First-principles data

We ran a mean-field microkinetic model on optB88-vdW//rev-vdW-DF2 (worse than guessing on published processes) on ABC-type thermal Ir ALD on Ir(111) (A: Ir(MeCp)(cod), B: O2, C: NH3) (doses: 10 Pa for 2 s then 100 Pa for 10 s then 100 Pa for 10 s, with 5 s purges, cod: 1,5-cyclooctadiene) (remark: this model missed its lab check; the model has no sink for the precursor's carbon, so any that stays limits growth; no sign that the precursor is stable; near this end, the outcome rests on a by-product's vapour pressure, which is very unsure; near this end, etching may be this functional's error) and found that its highest temperature of the ALD window (scanned from 50 to 400 °C) is 375 °C.
When the reaction CH2C(CH)CH2* → CH2C(C)CH2* + H* on Al-terminated θ-CuAl2(001) is calculated with r2SCAN+rVV10//rev-vdW-DF2 (remark: not checked against measurements; the surface itself rearranges), the reaction energy (each species adsorbed separately) is 0.60 eV.
We ran HSE06 on r2SCAN geometries on an O atom (bonded to 1 In and 3 Zn; 3.15 Å from the defect) at an O vacancy (charge +2; the missing O was bonded to 3 In; nearest metals In at 2.1 Å, In at 2.2 Å, In at 2.2 Å, Zn at 3.0 Å and In at 3.2 Å) in glassy InGaZnO4 (remark: such values missed their lab check; a learned potential made the glass) and found that its quadrupole coupling C_Q of ¹⁷O is -1.33 MHz.
When W solute at the Σ13 (31-40)/[0001] symmetrical tilt grain boundary of hcp Ru (substituting for Ru 2.5 Å from the boundary plane, one solute atom per 0.83 nm²) is calculated with DFT-r2SCAN (remark: this method missed its lab check), the segregation energy from a substitutional site in bulk Ru (negative if bound) is -0.21 eV.
We ran transition-state theory on HSE06-D3(BJ)//r2SCAN+rVV10 with a CCSD(T) cluster correction on the reaction SiH3CH3(g) → SiH2CH3* + H* (dissociative adsorption) at the two atoms of one dimer (bare Si and bare Si) on Si(001)-(2×1):Br surface, apart from the reacting sites (2.36 nm² cell) (remark: r2SCAN+rVV10 missed its lab check on barriers) and found that its log10 of the rate constant of crossing the barrier in s⁻¹ (from the adsorbed state, 800 °C) is 10.9 and its log10 of the rate constant of crossing the barrier in s⁻¹ (from the adsorbed state, 1000 °C) is 11.2.
When the reaction C2H4* → 2 CH2* on Mo(111) is calculated with r2SCAN+rVV10//rev-vdW-DF2 (remark: the same calculation in rev-vdW-DF2 missed its lab check), the activation barrier from the adsorbed reactant is 0.99 eV and the energy of the transition state relative to the gas-phase reactant is -0.80 eV.
When the gas-phase oxidative addition Pt(CH3)2(CO)2 + H2 → PtH2(CH3)2(CO)2 is calculated with ωB97M-V//ωB97X-D3(BJ), the Eckart tunneling factor at the highest transition state (100 °C) is 1.3, the Eckart tunneling factor at the highest transition state (200 °C) is 1.2, the Eckart tunneling factor at the highest transition state (300 °C) is 1.1 and the Eckart tunneling factor at the highest transition state (400 °C) is 1.1.
When Sc incorporated on the Si sublattice in α-quartz SiO2 (space group P3_221, no. 154) is calculated with DFT-r2SCAN (remark: this charge state isn't settled), the Bader charge of the Sc atom (defect charge +2) is 2.12 e and the Bader charge of the Sc atom (defect charge -1) is 2.10 e.